First-principles data

Crystal & Space group & Case & Functional & Remark & Result \\
\hline
bare Ru(0001) & - & reaction [CH3O3S]* + Ru(tmm)(CO)3 → [CH3O3S]Ru(tmm)(CO)2* + CO (Ru(tmm)(CO)3 = tricarbonyl(trimethylenemethane)ruthenium) at a full inhibitor layer of methanesulfonic acid (bound by MeSO3H → CH3SO3* + ½ H2; 5.7 per nm²), less one molecule per cell,, 1.57 nm² cell, gas at 10 Pa & transition-state theory on optB88-vdW//r2SCAN+rVV10 & not checked against measurements; with estimated vibrations & Arrhenius activation energy of the reaction from the adsorbed state (250 °C) 1.29 eV; log10 of the rate constant of the reaction from the adsorbed state in s⁻¹ (250 °C) 0.1; log10 of the reverse rate constant in s⁻¹ (250 °C) 7.5; Arrhenius activation energy of desorption of the gaseous product (250 °C) 0.49 eV; log10 of the rate constant of desorption of the gaseous product in s⁻¹ (250 °C) 9.9; log10 of the reaction probability per collision (250 °C) -11.0 \\
reaction Ir(acac)3(g) + 15/2 H2(g) → Ir(s) + 6 CO(g) + 9 CH4(g) & - & acac: acetylacetonate & rev-vdW-DF2 & this method missed its lab check, putting depositions too far uphill & electronic reaction energy -0.77 eV; reaction free energy with each gas at 1 bar (200 °C) -5.93 eV; reaction free energy with each gas at 1 bar (300 °C) -7.07 eV; reaction free energy with each gas at 1 bar (400 °C) -8.17 eV \\
gaseous InF3(NCMe)⁺ & - & doublet, cation of: (acetonitrile)trifluoroindium & ωB97X-D3(BJ) & - & zero-point energy 1.421 eV \\
Rh & Fm-3m & Ta replacing Rh at the coherent twin interface with (111) twin plane & RPBE on r2SCAN geometries & not checked against measurements & segregation energy (on the site nearest the fault plane, negative if bound) -0.041 eV; segregation energy (on the lowest site near the fault, negative if bound) -0.105 eV \\
amorphous InZnO_x (In/Zn = 1/1) & - & Zn atom (bonded to 4 O; 3.46 Å from the defect) at an O vacancy (charge +2; the missing O was bonded to 2 In and 1 Zn; nearest metals In at 2.0 Å, In at 2.1 Å, Zn at 2.8 Å, Zn at 3.3 Å and Zn at 3.5 Å) & r²SCAN & not checked against measurements; a learned potential made the glass; without the cell's charged background, about 0.2 eV higher per unit of positive charge; with the core hole its sign may differ & initial-state Zn 1s binding-energy shift (relative to its element's mean in the defect-free film) -0.18 eV; initial-state Zn 1s binding-energy shift (relative to the same atom without the defect) 0.00 eV \\
reaction HfH2Cl(g) + e⁻ → HfH2⁺(g) + Cl(g) + 2e⁻ & - & - & B2GP-PLYP-D3(BJ)//ωB97X-D3(BJ) & not checked against measurements & thermochemical threshold energy at 0 K 12.48 eV \\
InGaZnO4 in the amorphous phase & - & O atom (bonded to 2 Ga and 1 Zn; 2.75 Å from the defect) at interstitial H (charge -1; as a hydroxyl; nearest metals Ga at 2.5 Å, Ga at 2.5 Å, Zn at 2.6 Å, Zn at 3.0 Å and In at 3.3 Å) & r²SCAN & such values missed their lab check; a learned potential made the glass; it may ionize in a larger cell; metals trap two of the electrons, and in HSE06 such forms are almost never as stable as charge +1; includes a lasting rearrangement of the glass & quadrupole coupling C_Q of ¹⁷O 5.88 MHz; field-gradient asymmetry η 0.39 \\
monoclinic HfO2 & - & molybdenum-on-hafnium substitution, charge -3, spin 1/2, about C1 symmetry, nucleus: Mo with 5 O at 2.04 to 2.27 Å and 1 Hf at 2.74 Å, part of the defect and with the most spin & r2SCAN on HSE06 geometries & not checked against measurements; this charge is never the stable one & quadrupole coupling eQVzz/h of ⁹⁵Mo -4.00 MHz \\
isolated system of one neutral selenium atom and one neutral barium atom & - & lowest-energy state found, with respect to the isolated atoms & scalar-relativistic MP2 & not checked against measurements & interaction energy (0.7 Å apart) 925.0 eV; interaction energy (0.8 Å apart) 560.0 eV; interaction energy (0.9 Å apart) 352.8 eV; interaction energy (1 Å apart) 232.4 eV; interaction energy (1.1 Å apart) 157.6 eV; interaction energy (1.2 Å apart) 108.2 eV \\
Hf0.5Zr0.5O2 in the antipolar Pbca structure with a cation-site Ce doping level of 6.25% & - & lattice-matched to the polar phase's (111) plane under +3% biaxial strain, own minimum-energy orientation, cation disorder from a single Hf15Zr15Ce2O64 SQS & r2SCAN+rVV10 & - & effective coordination number of O 3.4; mean bond length of O 2.168 Å \\
a-SiO2 with OH:Si = 1:6 (Si36O75H6 cell) & - & one N2 molecule, most stable site in a single supercell, center 3.01 Å from the nearest unperturbed host atom, shortest guest–host distance d(N–O) = 3.02 Å & r2SCAN+rVV10 & not checked against measurements; the glass is a bond-switching model & solution energy (from the free gas, negative if bound) -0.27 eV; zero-point correction to the solution energy 0.03 eV \\
organosilicate glass (SiCOH) with CH3/Si = 1/3 (Si30C10O55H30 model) & - & reaction Si-O + HF → Si-F + H-O of one molecule with one Si-O bond, at one typical 1.61 Å bond of the attacked SiO4 unit, leaving O shared by 2 Si with a bond angle of 132°, product-state values & r2SCAN+rVV10 & the glass is a bond-switching model & distance from the attacked Si to the leaving O 2.14 Å; distance from the attacked Si to the molecule's F 1.61 Å; distance from the molecule's F to the transferred H 3.18 Å; distance from the leaving O to the transferred H 0.98 Å \\